{"compound": "rhombohedral F6 Ni1 Zr1", "space_group": "R3̄", "method": "r²SCAN+U", "root-mean-square displacement of nickel along the c axis at 298 K [Å]": 0.081, "u_rms of Ni perpendicular to c at 298 K [Å]": 0.087, "root-mean-square displacement of zirconium along the c axis at 298 K [Å]": 0.078, "u_rms of Zr perpendicular to c at 298 K [Å]": 0.084, "root-mean-square displacement of fluorine along the c axis at 298 K [Å]": 0.127, "u_rms of F perpendicular to c at 298 K [Å]": 0.125}
{"compound": "tetragonal H1 Sb1 Sr2", "space_group": "P4/nmm", "method": "r²SCAN+rVV10", "root-mean-square displacement of strontium along the c axis at 298 K [Å]": 0.102, "u_rms of Sr perpendicular to c at 298 K [Å]": 0.105, "root-mean-square displacement of antimony along the c axis at 298 K [Å]": 0.090, "u_rms of Sb perpendicular to c at 298 K [Å]": 0.099, "root-mean-square displacement of hydrogen along the c axis at 298 K [Å]": 0.149, "u_rms of H perpendicular to c at 298 K [Å]": 0.160}
{"compound": "TlAgS", "space_group": "Pnma", "method": "r2SCAN", "root mean square displacement (RMSD) of S along the crystallographic a axis at 298 K [Å]": 0.198, "r.m.s. amplitude of vibration of sulfur parallel to the b axis at 298 K [Å]": 0.130, "root-mean-square displacement of sulfur along the c axis at 298 K [Å]": 0.147}
{"compound": "hexagonal Br6 O1 Sr4", "space_group": "P6₃mc", "method": "r²SCAN+rVV10", "root-mean-square displacement of strontium along the c axis at 298 K [Å]": 0.119, "u_rms of Sr perpendicular to c at 298 K [Å]": 0.120, "root-mean-square displacement of oxygen along the c axis at 298 K [Å]": 0.109, "u_rms of O perpendicular to c at 298 K [Å]": 0.103, "root-mean-square displacement of bromine along the c axis at 298 K [Å]": 0.134, "u_rms of Br perpendicular to c at 298 K [Å]": 0.129}
{"compound": "triclinic Cs2 Li1 Nb1 S4", "space_group": "P1̄", "method": "r²SCAN+rVV10", "root mean square displacement (RMSD) of Cs along the crystallographic a axis at 298 K [Å]": 0.177, "r.m.s. amplitude of vibration of cesium parallel to the b axis at 298 K [Å]": 0.173, "root-mean-square displacement of cesium along the c axis at 298 K [Å]": 0.154, "root mean square displacement (RMSD) of Li along the crystallographic a axis at 298 K [Å]": 0.141, "r.m.s. amplitude of vibration of lithium parallel to the b axis at 298 K [Å]": 0.192, "root-mean-square displacement of lithium along the c axis at 298 K [Å]": 0.168}
{"compound": "Na5Nd4Si4O16F", "space_group": "I-4", "method": "r2SCAN", "root-mean-square displacement of sodium along the c axis at 298 K [Å]": 0.168, "u_rms of Na perpendicular to c at 298 K [Å]": 0.126, "root-mean-square displacement of neodymium along the c axis at 298 K [Å]": 0.077, "u_rms of Nd perpendicular to c at 298 K [Å]": 0.068, "root-mean-square displacement of silicon along the c axis at 298 K [Å]": 0.066, "u_rms of Si perpendicular to c at 298 K [Å]": 0.074}
{"compound": "rhombohedral B2 Co1 O6 Sn1", "space_group": "R3̄", "method": "r²SCAN+U", "root-mean-square displacement of oxygen along the c axis at 298 K [Å]": 0.083, "u_rms of O perpendicular to c at 298 K [Å]": 0.067}
{"compound": "monoclinic Ag1 C2 O6 Sc1", "space_group": "C2/c", "method": "r2SCAN", "root mean square displacement (RMSD) of Ag along the crystallographic a axis at 298 K [Å]": 0.139, "r.m.s. amplitude of vibration of silver parallel to the b axis at 298 K [Å]": 0.151, "root-mean-square displacement of silver along the c axis at 298 K [Å]": 0.156, "root mean square displacement (RMSD) of Sc along the crystallographic a axis at 298 K [Å]": 0.079, "r.m.s. amplitude of vibration of scandium parallel to the b axis at 298 K [Å]": 0.088, "root-mean-square displacement of scandium along the c axis at 298 K [Å]": 0.077}
{"compound": "monoclinic Ba2 S2 Se2 Si1", "space_group": "P2₁/m", "method": "r²SCAN+rVV10", "root mean square displacement (RMSD) of Ba along the crystallographic a axis at 298 K [Å]": 0.125, "r.m.s. amplitude of vibration of barium parallel to the b axis at 298 K [Å]": 0.146, "root-mean-square displacement of barium along the c axis at 298 K [Å]": 0.105, "root mean square displacement (RMSD) of Si along the crystallographic a axis at 298 K [Å]": 0.105, "r.m.s. amplitude of vibration of silicon parallel to the b axis at 298 K [Å]": 0.116, "root-mean-square displacement of silicon along the c axis at 298 K [Å]": 0.097}
{"compound": "cadmium germanium phosphide chalcopyrite", "method": "r2SCAN", "root-mean-square displacement of cadmium along the c axis at 298 K [Å]": 0.117, "u_rms of Cd perpendicular to c at 298 K [Å]": 0.109, "root-mean-square displacement of germanium along the c axis at 298 K [Å]": 0.084, "u_rms of Ge perpendicular to c at 298 K [Å]": 0.086, "root-mean-square displacement of phosphorus along the c axis at 298 K [Å]": 0.094, "u_rms of P perpendicular to c at 298 K [Å]": 0.089}
{"compound": "In2SnO5", "space_group": "Cmcm", "method": "r2SCAN", "root mean square displacement (RMSD) of O along the crystallographic a axis at 298 K [Å]": 0.109, "r.m.s. amplitude of vibration of oxygen parallel to the b axis at 298 K [Å]": 0.078, "root-mean-square displacement of oxygen along the c axis at 298 K [Å]": 0.077}
{"compound": "columbite-type nickel metavanadate", "method": "r²SCAN+U", "root mean square displacement (RMSD) of Ni along the crystallographic a axis at 298 K [Å]": 0.070, "r.m.s. amplitude of vibration of nickel parallel to the b axis at 298 K [Å]": 0.071, "root-mean-square displacement of nickel along the c axis at 298 K [Å]": 0.063, "root mean square displacement (RMSD) of V along the crystallographic a axis at 298 K [Å]": 0.063, "r.m.s. amplitude of vibration of vanadium parallel to the b axis at 298 K [Å]": 0.061, "root-mean-square displacement of vanadium along the c axis at 298 K [Å]": 0.061}
{"compound": "Cs2HfS3", "space_group": "Cmcm", "method": "r²SCAN+rVV10", "root mean square displacement (RMSD) of S along the crystallographic a axis at 298 K [Å]": 0.172, "r.m.s. amplitude of vibration of sulfur parallel to the b axis at 298 K [Å]": 0.152, "root-mean-square displacement of sulfur along the c axis at 298 K [Å]": 0.135}
{"compound": "orthorhombic Cd4 S3 Se1", "space_group": "Pmn2₁", "method": "r²SCAN+rVV10", "root mean square displacement (RMSD) of S along the crystallographic a axis at 298 K [Å]": 0.122, "r.m.s. amplitude of vibration of sulfur parallel to the b axis at 298 K [Å]": 0.123, "root-mean-square displacement of sulfur along the c axis at 298 K [Å]": 0.127}
{"compound": "orthorhombic Ni1 O4 Sn1 Zn1", "space_group": "Imma", "method": "r²SCAN+U", "root mean square displacement (RMSD) of Zn along the crystallographic a axis at 298 K [Å]": 0.075, "r.m.s. amplitude of vibration of zinc parallel to the b axis at 298 K [Å]": 0.074, "root-mean-square displacement of zinc along the c axis at 298 K [Å]": 0.074, "root mean square displacement (RMSD) of Ni along the crystallographic a axis at 298 K [Å]": 0.066, "r.m.s. amplitude of vibration of nickel parallel to the b axis at 298 K [Å]": 0.067, "root-mean-square displacement of nickel along the c axis at 298 K [Å]": 0.065}
{"compound": "tetragonal Cu1 F2 O2 Sr2", "space_group": "I4/mmm", "method": "r2SCAN", "root-mean-square displacement of fluorine along the c axis at 298 K [Å]": 0.101, "u_rms of F perpendicular to c at 298 K [Å]": 0.092}